Computed values

When the reaction 5/8 WSi2(s) + WBr5(g) → 13/8 W(s) + 5/4 SiBr4(g) is calculated with r2SCAN+rVV10//rev-vdW-DF2 (remark: this method missed its lab check, putting depositions too far uphill), the electronic reaction energy is -2.08 eV, the reaction free energy with each gas at 1 bar (200 °C) is -2.17 eV, the reaction free energy with each gas at 1 bar (300 °C) is -2.19 eV and the reaction free energy with each gas at 1 bar (400 °C) is -2.21 eV. We ran rev-vdW-DF2 on the reaction RhCp(CO)2(g) + 5 HCOOH(g) → Rh(s) + 12 CO(g) + 15/2 H2(g) (remark: this method missed its lab check, putting depositions too far uphill) and found that its electronic reaction energy is 13.03 eV, its reaction free energy with each gas at 1 bar (200 °C) is 2.00 eV, its reaction free energy with each gas at 1 bar (300 °C) is 0.14 eV and its reaction free energy with each gas at 1 bar (400 °C) is -1.74 eV. When the net reaction WO₂Cl₂(g) + 2SiCl₄(g) + 7H₂(g) = WSi₂(s) + 10HCl(g) + 2H₂O(g) is calculated with rev-vdW-DF2 (remark: this method missed its lab check, putting depositions too far uphill), the electronic reaction energy is 5.74 eV, the reaction free energy with each gas at 1 bar (200 °C) is 4.42 eV, the reaction free energy with each gas at 1 bar (300 °C) is 4.06 eV and the reaction free energy with each gas at 1 bar (400 °C) is 3.72 eV. We ran RPBE//rev-vdW-DF2 on the reaction 2 MoOCl4(g) + 3/2 Si2H6(g) → Mo(s) + MoO2Cl2(g) + 3 SiCl2(g) + 9/2 H2(g) (remark: this method missed its lab check, putting depositions too far uphill) and found that its electronic reaction energy is 0.19 eV, its reaction free energy with each gas at 1 bar (200 °C) is -3.29 eV, its reaction free energy with each gas at 1 bar (300 °C) is -3.94 eV and its reaction free energy with each gas at 1 bar (400 °C) is -4.60 eV. We ran RPBE//rev-vdW-DF2 on the reaction Ni(dmap)2(g) + 2 SiH3CH3(g) → NiSi2(s) + CH3N(CH3)CH2C(CH3)O(g) + CH3NCH2(g) + HCHO(g) + C2H2(g) + 5 H2(g) + 2 CH3(g) (dmap: 1-dimethylamino-2-propoxide) (remark: this method missed its lab check, putting depositions too far uphill) and found that its electronic reaction energy is 7.16 eV, its reaction free energy with each gas at 1 bar (200 °C) is 0.30 eV, its reaction free energy with each gas at 1 bar (300 °C) is -0.90 eV and its reaction free energy with each gas at 1 bar (400 °C) is -2.11 eV. When the reaction Ru(C6H6)(tmm)(g) + 8 N2O(g) → Ru(s) + C6H6(g) + 4 CO2(g) + 3 H2(g) + 8 N2(g) (tmm: trimethylenemethane) is calculated with r2SCAN+rVV10//rev-vdW-DF2 (remark: this method missed its lab check, putting depositions too far uphill), the electronic reaction energy is -20.24 eV, the reaction free energy with each gas at 1 bar (200 °C) is -25.74 eV, the reaction free energy with each gas at 1 bar (300 °C) is -26.70 eV and the reaction free energy with each gas at 1 bar (400 °C) is -27.69 eV. When the reaction Ir(EtCp)(cod)(g) + 30 H2O(g) → Ir(s) + 15 CO2(g) + 81/2 H2(g) (cod: 1,5-cyclooctadiene) is calculated with RPBE//rev-vdW-DF2 (remark: this method missed its lab check, putting depositions too far uphill), the electronic reaction energy is 12.60 eV, the reaction free energy with each gas at 1 bar (200 °C) is -7.39 eV, the reaction free energy with each gas at 1 bar (300 °C) is -10.06 eV and the reaction free energy with each gas at 1 bar (400 °C) is -12.83 eV. When the reaction 8/3 RuAl(s) + RuO4(g) → 4/3 Al2O3(s) + 11/3 Ru(s) is calculated with optB88-vdW//rev-vdW-DF2 (remark: this method missed its lab check, putting depositions too far uphill), the electronic reaction energy is -15.32 eV, the reaction free energy with each gas at 1 bar (200 °C) is -14.00 eV, the reaction free energy with each gas at 1 bar (300 °C) is -13.75 eV and the reaction free energy with each gas at 1 bar (400 °C) is -13.49 eV. When the reaction Co(EtCp)2(g) + Si2H6(g) → CoSi2(s) + 2 cyclo[C(CHCH3)CHCHCHCH](g) + 4 H2(g) is calculated with RPBE//rev-vdW-DF2 (remark: this method missed its lab check, putting depositions too far uphill), the electronic reaction energy is 0.13 eV, the reaction free energy with each gas at 1 bar (200 °C) is -2.61 eV, the reaction free energy with each gas at 1 bar (300 °C) is -3.10 eV and the reaction free energy with each gas at 1 bar (400 °C) is -3.59 eV. When the net ALD reaction TiCl₄(g) + 4 SiH₂I₂(g) → TiSi₂(s) + 4 HI(g) + 4 HCl(g) + 2 SiI₂(g) is calculated with r2SCAN+rVV10//rev-vdW-DF2 (remark: this method missed its lab check, putting depositions too far uphill), the electronic reaction energy is 8.99 eV, the reaction free energy with each gas at 1 bar (200 °C) is 5.64 eV, the reaction free energy with each gas at 1 bar (300 °C) is 5.01 eV and the reaction free energy with each gas at 1 bar (400 °C) is 4.37 eV. We ran rev-vdW-DF2 on the reaction Ta((CH3)3CN)(N(CH3)2)3(g) + 2 SiCl4(g) + 1/2 H2(g) → TaSi2(s) + CH3C(CH2)CH3(g) + 2 CH3NCH2(g) + 2 HCN(g) + 8 HCl(g) (remark: this method missed its lab check, putting depositions too far uphill) and found that its electronic reaction energy is 12.69 eV, its reaction free energy with each gas at 1 bar (200 °C) is 4.84 eV, its reaction free energy with each gas at 1 bar (300 °C) is 3.43 eV and its reaction free energy with each gas at 1 bar (400 °C) is 2.01 eV. When the reaction 2 MoOCl4(g) + 7/2 SiH3N(CH3)2(g) → MoSi2(s) + MoO2Cl2(g) + 3/2 SiCl4(g) + 7/2 CH3NCH2(g) + 7 H2(g) is calculated with optB88-vdW//rev-vdW-DF2 (remark: this method missed its lab check, putting depositions too far uphill), the electronic reaction energy is 0.35 eV, the reaction free energy with each gas at 1 bar (200 °C) is -4.70 eV, the reaction free energy with each gas at 1 bar (300 °C) is -5.58 eV and the reaction free energy with each gas at 1 bar (400 °C) is -6.47 eV. We ran rev-vdW-DF2 on the reaction 3 Al(CH3CH(CH2)CH3)3(g) + 1/3 [CuCl]3(g) → CuAl2(s) + Al(CH3CH(CH2)CH3)2Cl(g) + 7 CH3C(CH2)CH3(g) + 7/2 H2(g) (remark: this method missed its lab check, putting depositions too far uphill) and found that its electronic reaction energy is 2.92 eV, its reaction free energy with each gas at 1 bar (200 °C) is -3.82 eV, its reaction free energy with each gas at 1 bar (300 °C) is -5.01 eV and its reaction free energy with each gas at 1 bar (400 °C) is -6.21 eV. When the reaction 2 RuAl(s) + Ru(tmm)(CO)3(g) → Al2O3(s) + 3 Ru(s) + 11/2 C(s) + 3/2 CH4(g) (tmm: trimethylenemethane) is calculated with rev-vdW-DF2 (remark: this method missed its lab check, putting depositions too far uphill), the electronic reaction energy is -11.11 eV, the reaction free energy with each gas at 1 bar (200 °C) is -10.55 eV, the reaction free energy with each gas at 1 bar (300 °C) is -10.43 eV and the reaction free energy with each gas at 1 bar (400 °C) is -10.30 eV. We ran rev-vdW-DF2 on the reaction Sc(acac)3(g) + 3 [AlI3]2(g) + 6 H2(g) → Al3Sc(s) + 3 Al(acac)I2(g) + 12 HI(g) (acac: acetylacetonate) (remark: this method missed its lab check, putting depositions too far uphill) and found that its electronic reaction energy is 11.56 eV, its reaction free energy with each gas at 1 bar (200 °C) is 7.58 eV, its reaction free energy with each gas at 1 bar (300 °C) is 6.84 eV and its reaction free energy with each gas at 1 bar (400 °C) is 6.12 eV. We ran r2SCAN+rVV10//rev-vdW-DF2 on the reaction 8 Al(CH3CH(CH2)CH3)3(g) + 1/2 [Ta(CH3O)5]2(g) → Al3Ta(s) + 5 Al(CH3CH(CH2)CH3)2(CH3O)(g) + 14 CH3C(CH2)CH3(g) + 7 H2(g) (remark: this method missed its lab check, putting depositions too far uphill) and found that its electronic reaction energy is 10.14 eV, its reaction free energy with each gas at 1 bar (200 °C) is -4.50 eV, its reaction free energy with each gas at 1 bar (300 °C) is -7.12 eV and its reaction free energy with each gas at 1 bar (400 °C) is -9.75 eV. When the reaction Ir(CH2CHCH2)(CO)3(g) + AlI3(g) + 1/2 H2(g) → IrAl(s) + CH3CHCH2(g) + 3 CO(g) + 3/2 I2(g) is calculated with rev-vdW-DF2 (remark: this method missed its lab check, putting depositions too far uphill), the electronic reaction energy is 2.27 eV, the reaction free energy with each gas at 1 bar (200 °C) is 0.24 eV, the reaction free energy with each gas at 1 bar (300 °C) is -0.17 eV and the reaction free energy with each gas at 1 bar (400 °C) is -0.56 eV.